Formula	System	Theory	Remark	Result
amorphous SiOCN (hydrogen content 11 at.%, cell composition Si₄₀O₄₀N₁₈C₁₀H₁₄)	reaction Si-O + HF → Si-F + H-O of one molecule with one Si-O bond, a single typical 1.62 Å bond between the attacked Si (bound to 3 O, 1 N) and the leaving O (bound to 2 Si, bond angle 120°)	transition-state theory on r2SCAN+rVV10	not checked against measurements; the glass is a bond-switching model; the attacked bond doesn't fully break; a higher saddle may lie on the way; no tunnelling or back reaction	lg A at 900 °C (prefactor A in s⁻¹, incl. ZPVE contribution) 11.6
F-doped silicon oxide (SiOF) with 7 at.% F (amorphous Si₃₆F₈O₆₈ model)	reaction Si-F + HCl → Si-Cl + HF of one molecule with one Si-F bond, one 1.58 Å bond sampled as typical, leaving F initially bonded to 1 Si, attacked Si lying 1.58 Å from its F neighbour and 1.60, 1.60 and 1.63 Å from its three O neighbours	transition-state theory on r2SCAN+rVV10	not checked against measurements; the glass is a bond-switching model; no tunnelling or back reaction	lg A at 25 °C (prefactor A in s⁻¹, incl. ZPVE contribution) 12.9; log₁₀ k (k in s⁻¹, from the reactant complex, 400 °C) -1.4; log₁₀ k_eff (effective rate per bond in s⁻¹, equilibrium with 1 bar gas, 400 °C) -6.4; lg A at 400 °C (prefactor A in s⁻¹, incl. ZPVE contribution) 12.2; log₁₀ k (k in s⁻¹, from the reactant complex, 900 °C) 4.2; log₁₀ k_eff (effective rate per bond in s⁻¹, equilibrium with 1 bar gas, 900 °C) -1.3
methylated silica glass (SiCOH) with three Si atoms per methyl group (simulation cell Si₃₀C₁₀O₅₅H₃₀)	reaction Si-CH3 + H2O → Si-OH + CH4 of one molecule with one Si-CH3 bond, attack at the Si of one SiO3C1 unit, 1.83 Å bond picked for low saddle-point energy, leaving C attached to 3 H and 1 Si at 110°, 111° and 112° to this bond	transition-state theory on r2SCAN+rVV10	not checked against measurements; the glass is a bond-switching model; no tunnelling or back reaction	lg A at 900 °C (prefactor A in s⁻¹, incl. ZPVE contribution) 12.9
non-crystalline SiCN hydrogenated to 39 at.% H (cell formula Si₃₆N₂₂C₂₈H₅₄)	reaction Si-H + HF → Si-F + H2 of one molecule with one Si-H bond, single representative site, d(Si–H) = 1.49 Å, attacked Si coordination: 1 H + 3 C, leaving H coordination: 1 Si	transition-state theory on r2SCAN+rVV10	not checked against measurements; the glass is a bond-switching model; no tunnelling or back reaction	lg A at 900 °C (prefactor A in s⁻¹, incl. ZPVE contribution) 12.7
amorphous-phase Al₂O₃	reaction Al-O + H2 → Al-H + H-O of one molecule with one Al-O bond, scission of a representative 1.78 Å bond, with 5 O around the attacked aluminum and 3 Al around the leaving oxygen, whose other bonds lie 129° and 136° from it	transition-state theory on r2SCAN+rVV10	not checked against measurements; a learned potential made the glass; other bonds change too; rough, as the saddle's unstable mode wasn't resolved; the attacked bond doesn't fully break; a higher saddle may lie on the way; no tunnelling or back reaction	lg A at 25 °C (prefactor A in s⁻¹, incl. ZPVE contribution) 11.0; lg A at 400 °C (prefactor A in s⁻¹, incl. ZPVE contribution) 11.6; lg A at 900 °C (prefactor A in s⁻¹, incl. ZPVE contribution) 11.6
amorphous-phase GeO₂	reaction Ge-O + HF → Ge-F + H-O of one molecule with one Ge-O bond, attack at the Ge of one GeO4 unit, 1.77 Å bond picked for low final-state energy, leaving O shared by 2 Ge with a bridging angle of 114°	transition-state theory on r2SCAN+rVV10	not checked against measurements; a learned potential made the glass; no tunnelling or back reaction	lg A at 900 °C (prefactor A in s⁻¹, incl. ZPVE contribution) 13.4
hydrogenated amorphous SiC with 42 atomic percent hydrogen (simulated as Si₄₀C₄₄H₆₀)	reaction Si-C + H2 → Si-H + H-C of one molecule with one Si-C bond, at one 1.94 Å bond picked for a low transition state, with the attacked Si bonded to 3 C and 1 Si, and the leaving C to 1 H and 3 Si at angles of 105°, 111° and 112° to the bond	transition-state theory on r2SCAN+rVV10	not checked against measurements; the glass is a bond-switching model; other bonds change too; no tunnelling or back reaction	lg A at 25 °C (prefactor A in s⁻¹, incl. ZPVE contribution) 13.1; log₁₀ k (k in s⁻¹, from the reactant complex, 400 °C) 3.3; log₁₀ k_eff (effective rate per bond in s⁻¹, equilibrium with 1 bar gas, 400 °C) -8.8; lg A at 400 °C (prefactor A in s⁻¹, incl. ZPVE contribution) 12.7; log₁₀ k (k in s⁻¹, from the reactant complex, 900 °C) 7.1; log₁₀ k_eff (effective rate per bond in s⁻¹, equilibrium with 1 bar gas, 900 °C) -2.3
amorphous Al2SiO5	reaction Si-O + NH3 → Si-NH2 + H-O of one molecule with one Si-O bond, at one 1.61 Å bond picked for a low transition state, with the attacked Si bonded to 4 O, and the leaving O to 1 Si and 1 Al at an angle of 122° to the bond	transition-state theory on r2SCAN+rVV10	not checked against measurements; a learned potential made the glass; other bonds change too; includes the molecule's move from another atom, where it may react more easily; rough, as the saddle's unstable mode wasn't resolved; the attacked bond doesn't fully break; no tunnelling or back reaction	lg A at 25 °C (prefactor A in s⁻¹, incl. ZPVE contribution) 13.7; lg A at 400 °C (prefactor A in s⁻¹, incl. ZPVE contribution) 13.2; lg A at 900 °C (prefactor A in s⁻¹, incl. ZPVE contribution) 13.0
phosphosilicate glass with one P to eight Si (modelled as Si32P4O74)	reaction Si-O + HBr → Si-Br + H-O of one molecule with one Si-O bond, at one 1.63 Å bond picked for a low product, with the attacked Si bonded to 4 O, and the leaving O to 2 Si at an angle of 137° to the bond	transition-state theory on r2SCAN+rVV10	not checked against measurements; the glass is a bond-switching model; rough, as the saddle's unstable mode wasn't resolved; no tunnelling or back reaction	lg A at 900 °C (prefactor A in s⁻¹, incl. ZPVE contribution) 10.4
amorphous-phase TiO₂	reaction Ti-O + H2 → Ti-H + H-O of one molecule with one Ti-O bond, attack at the Ti of one TiO5 unit, 1.82 Å bond picked for low final-state energy, leaving O shared by 2 Ti with a bridging angle of 146°	transition-state theory on r2SCAN+rVV10	not checked against measurements; a learned potential made the glass; other bonds change too; reducing the cations instead may be far more favourable; the attacked bond doesn't fully break; no tunnelling or back reaction	lg A at 25 °C (prefactor A in s⁻¹, incl. ZPVE contribution) 14.3; lg A at 400 °C (prefactor A in s⁻¹, incl. ZPVE contribution) 13.6; lg A at 900 °C (prefactor A in s⁻¹, incl. ZPVE contribution) 13.3
H₁₂Si₁₀₈ model of a-Si:H with 10% H	reaction Si-Si + H2O → Si-OH + H-Si of one molecule with one Si-Si bond, at one 2.45 Å bond picked for a low transition state, with the attacked Si bonded to 1 H and 3 Si, and the leaving Si to 4 Si at angles of 109°, 119° and 122° to the bond	transition-state theory on r2SCAN+rVV10	not checked against measurements; a learned potential made the glass; no tunnelling or back reaction	lg A at 25 °C (prefactor A in s⁻¹, incl. ZPVE contribution) 11.3; log₁₀ k (k in s⁻¹, from the reactant complex, 400 °C) 2.3; lg A at 400 °C (prefactor A in s⁻¹, incl. ZPVE contribution) 10.6; log₁₀ k (k in s⁻¹, from the reactant complex, 900 °C) 5.5; lg A at 900 °C (prefactor A in s⁻¹, incl. ZPVE contribution) 10.3
borophosphosilicate glass with a 3:2:14 molar ratio of boron to phosphorus to silicon (model composition Si₂₈B₆P₄O₇₅)	reaction Si-O + HF → Si-F + H-O of one molecule with one Si-O bond, one site chosen for a low-lying TS, d(Si–O) = 1.63 Å, ∠Si–O–Si = 126°, 4 O on the attacked Si, 2 Si on the leaving O	transition-state theory on r2SCAN+rVV10	not checked against measurements; the glass is a bond-switching model; the highest of 2 saddles; no tunnelling or back reaction	lg A at 900 °C (prefactor A in s⁻¹, incl. ZPVE contribution) 12.5
hydrogenated amorphous carbon (a-C:H) with 36% H (modelled as C96H54)	reaction C=C + H2O → C(OH)-CH of one molecule with one C=C bond, at one 1.34 Å bond picked for a low transition state, with the attacked C bonded to 3 C, and the double bond's other C to 1 H and 2 C at angles of 116° and 128° to the bond	transition-state theory on r2SCAN+rVV10	not checked against measurements; the glass is a bond-switching model; no tunnelling or back reaction	lg A at 900 °C (prefactor A in s⁻¹, incl. ZPVE contribution) 13.5
H-free amorphous silicon oxycarbide with 9 at.% C (Si₄₂C₁₀O₆₄ model)	reaction Si-C + NH3 → Si-NH2 + H-C of one molecule with one Si-C bond, at one 1.96 Å bond picked for a low product, with the attacked Si bonded to 3 O and 1 C, and the leaving C to 4 Si at angles of 105°, 106° and 127° to the bond	transition-state theory on r2SCAN+rVV10	not checked against measurements; the glass is a bond-switching model; other bonds change too; the highest of 3 saddles; includes the molecule's move from another atom, where it may react more easily; a higher saddle may lie on the way; no tunnelling or back reaction	lg A at 25 °C (prefactor A in s⁻¹, incl. ZPVE contribution) 14.1; log₁₀ k (k in s⁻¹, from the reactant complex, 400 °C) -3.3; lg A at 400 °C (prefactor A in s⁻¹, incl. ZPVE contribution) 13.1; log₁₀ k (k in s⁻¹, from the reactant complex, 900 °C) 3.4; lg A at 900 °C (prefactor A in s⁻¹, incl. ZPVE contribution) 12.8
densified amorphous SiO₂ network	reaction Si-O + H2O → Si-OH + H-O of one molecule with one Si-O bond, representative scissile bond of 1.62 Å, attacked Si center 4-fold coordinated by O, departing O 2-fold by Si with a bond angle of 137°	transition-state theory on r2SCAN+rVV10	not checked against measurements; the glass is a bond-switching model; other bonds change too; includes the molecule's move from another atom, where it may react more easily; rough, as the saddle's unstable mode wasn't resolved; the attacked bond doesn't fully break; no tunnelling or back reaction	lg A at 25 °C (prefactor A in s⁻¹, incl. ZPVE contribution) 13.7; log₁₀ k (k in s⁻¹, from the reactant complex, 400 °C) -1.4; lg A at 400 °C (prefactor A in s⁻¹, incl. ZPVE contribution) 13.5; log₁₀ k (k in s⁻¹, from the reactant complex, 900 °C) 5.0; lg A at 900 °C (prefactor A in s⁻¹, incl. ZPVE contribution) 13.6
amorphous SiN:H containing 20 at.% hydrogen (modeled as Si₄₄N₆₂H₂₆)	reaction Si-N + HF → Si-F + H-N of one molecule with one Si-N bond, one site picked for a low TS, d(Si–N) = 1.78 Å, CN(attacked Si) = 4 N, CN(leaving N) = 1 H + 2 Si, angles to the bond at N = 112°, 133°	transition-state theory on r2SCAN+rVV10	not checked against measurements; the glass is a bond-switching model; the highest of 2 saddles; the attacked bond doesn't fully break; a higher saddle may lie on the way; no tunnelling or back reaction	lg A at 900 °C (prefactor A in s⁻¹, incl. ZPVE contribution) 12.1